Simulation summary

r²SCAN, from the optical spectrum gives W5Ta (Cmmm, no. 65) a free-carrier plasma frequency ωp of 6.48 eV. r²SCAN, from the optical spectrum gives AgPrSb2 (P4/nmm, no. 129) a free-carrier plasma frequency ωp of 4.51 eV. r²SCAN, from the optical spectrum predicts that ZrIn (P4/mmm) (wavelength: 930, thickness: 10) has a free-carrier plasma frequency ωp of 5.05 eV. r²SCAN, from the optical spectrum predicts that InZr2S4 (P2/m) has a free-carrier plasma frequency ωp of 2.78 eV. r²SCAN+rVV10, from the optical spectrum gives Nb6TlTe3S5 (P-6, no. 174) a free-carrier plasma frequency ωp of 1.96 eV. r²SCAN, from the optical spectrum gives Tb10In3Bi3 (P-62m) a free-carrier plasma frequency ωp of 1.54 eV. r²SCAN, from the optical spectrum predicts that Ti3CoSe6 (R-3, no. 148) has a free-carrier plasma frequency ωp of 1.81 eV. r²SCAN, from the optical spectrum gives Fe2Co3Si (P-3m1) a free-carrier plasma frequency ωp of 5.97 eV. r²SCAN+rVV10, from the optical spectrum predicts that Tb4TeS3 (P63/mmc, no. 194) has a free-carrier plasma frequency ωp of 2.74 eV. r²SCAN+rVV10, from the optical spectrum predicts that Be3Ni2Zr (P6/mmm, no. 191) (wavelength: 539, thickness: 10) has a free-carrier plasma frequency ωp of 4.85 eV. r²SCAN, from the optical spectrum predicts that BiNb5 (Cmmm, no. 65) has a free-carrier plasma frequency ωp of 3.65 eV. r²SCAN, from the optical spectrum gives ZrSc2N3 (Immm, no. 71) a free-carrier plasma frequency ωp of 5.62 eV. r²SCAN, from the optical spectrum predicts that ScNi (Pm-3m) has a free-carrier plasma frequency ωp of 6.58 eV. r²SCAN, from the optical spectrum gives Nb5S2 (I4/mmm, no. 139) a free-carrier plasma frequency ωp of 3.96 eV. r²SCAN, from the optical spectrum predicts that Hg4Na6Cs (P-6m2, no. 187) has a free-carrier plasma frequency ωp of 2.26 eV. r²SCAN, from the optical spectrum predicts that NbZrC2 (I41/amd, no. 141) has a free-carrier plasma frequency ωp of 5.39 eV. r²SCAN, from the optical spectrum predicts that Pr2Zn3Ge6 (Cmcm) has a free-carrier plasma frequency ωp of 2.96 eV. r²SCAN+rVV10, from the optical spectrum gives Pr4AsSe3 (I4/mmm, no. 139) a free-carrier plasma frequency ωp of 5.03 eV. r²SCAN+rVV10, from the optical spectrum gives NiMo9Si6 (Cm, no. 8) a free-carrier plasma frequency ωp of 2.12 eV. r²SCAN, from the optical spectrum gives TiZr3N4 (R-3m, no. 166) a free-carrier plasma frequency ωp of 7.05 eV. r²SCAN, from the optical spectrum predicts that Ti4N5 (I4/m, no. 87) (wavelength: 633, thickness: 10) has a free-carrier plasma frequency ωp of 3.58 eV. r²SCAN, from the optical spectrum predicts that Pd5Se2 (C2/c) has a free-carrier plasma frequency ωp of 2.70 eV. PBEsol, from the optical spectrum predicts that NbHfN (P4/nmm, no. 129) (wavelength: 555, thickness: 200) has a free-carrier plasma frequency ωp of 4.84 eV. r²SCAN, from the optical spectrum gives La3Ge7 (Cmmm, no. 65) a free-carrier plasma frequency ωp of 3.79 eV.